Computed values

## orthorhombic PtCo2RuSi8 (Pmmm, orthorhombic), under 12 GPa
DFT (PBEsol) results
electronic density of states near the Fermi level (within about 0.4 eV): 0.293 states/eV per atom

## orthorhombic Co2Sc3Si3 (Cmcm, orthorhombic)
DFT (PBEsol) results
electronic density of states near the Fermi level (within about 0.4 eV): 0.678 states/eV per atom